First-principles data

Q: What does MACE-MPA-0 (machine-learned potential) give for Al2B3P4As (space group Cm, no. 8)?
A: The volume is 15.3 Å³/atom.

Task: estimate the PET-MAD-S 1.6 (machine-learned potential) result for In2BiSe (space group C2/m).
Answer: volume 27.9 Å³/atom